DFT results

[HISS] Y2Se3 in No. 164, under +2.25% shear between [1-100] and [0001]: average electron effective mass = 0.37 m_0
[DFT (LDA)] Mg2Ge3ZnO6 in No. 6: average electron effective mass = 0.56 m_0
[DFT (r2SCAN)] Cu2CoAlO4 in No. 164: average electron effective mass = 1.38 m_0
[BEEF-vdW] scheelite-type CaMoO4 in No. 88, under biaxial strain of +1.6% in the (100) plane, other dimensions fixed: average electron effective mass = 2.50 m_0
[DFT (r2SCAN)] SiGe7 in No. 115, pressure: 6 GPa: average electron effective mass = 0.25 m_0
[WC] GaAl2N3 in No. 156 (remark: doubtful): average electron effective mass = 0.25 m_0
[DFT (r2SCAN)] Cs2Na2HfSe4 in No. 21: average electron effective mass = 0.50 m_0
[HSE06+D3] GaBN2 in No. 187, pressure: 3 GPa: average electron effective mass = 0.55 m_0
[DFT (PBEsol)] LiNbO3-type ZnSnO3 in No. 161, under biaxial strain of +1.5% in the (11-20) plane, other dimensions fixed: average electron effective mass = 0.17 m_0
[r2SCAN+D3(BJ)] C6H14Fe2N4O4Te2 in No. 2 (remark: doubtful): average electron effective mass = 7.09 m_0
[MVS] Fr2AsOF5 in No. 107, -2.4% uniaxial deformation along [110], cell otherwise fixed: average electron effective mass = 0.69 m_0
[HSE06+D3] CH4N2Se in Pmc21, +3.6% shear strain between [100] and [001]: average electron effective mass = 1.79 m_0
[DFT (PBEsol)] LaAlP2O6 in No. 166, pressure: 15 GPa: average electron effective mass = 0.81 m_0
[EV93] LuGaH4F2 in No. 139 (remark: doubtful): average electron effective mass = 0.43 m_0
[PBEsol+D3] AsOF in No. 9, (100) biaxial strain, ε = +3%: average electron effective mass = 0.85 m_0
[HLE17] CaMgPH in No. 166, (0001) biaxial strain, ε = -1%: average electron effective mass = 0.60 m_0
[hybrid DFT (HSE06)] wurtzite MgSe, -2.25% [11-20] uniaxial strain: average electron effective mass = 0.21 m_0
[DFT (r2SCAN)] Mg4ZnS4Se in P1: average electron effective mass = 0.25 m_0
[BEEF-vdW] Hg2Mg4SeTe5 in No. 156 (remark: doubtful: the gap is so narrow that the bands may be inverted): average electron effective mass = 0.05 m_0
[DFT (r2SCAN)] Mg5TeSe4 in Immm (remark: doubtful): average electron effective mass = 0.30 m_0
[DFT (r2SCAN)] orthorhombic tridymite (SiO2) in C2221, -1% uniaxial strain along [100]: average electron effective mass = 0.55 m_0 [expt.: SiO2 (amorphous): electron mass 0.5 m_e (film, tunnelling effective mass, thermally grown thin oxide, Fowler-Nordheim tunnelling)]
[DFT (r2SCAN)] PbHgS2 in No. 122: average electron effective mass = 0.85 m_0
[PBEsol+U] Pb2NiF6 in P-3m1 (remark: doubtful): average electron effective mass = 0.84 m_0
[hybrid DFT (HSE06)] Zr3Pt2NiGe3 in P3m1, -1% biaxial strain in the (11-20) plane (remark: doubtful): average electron effective mass = 0.94 m_0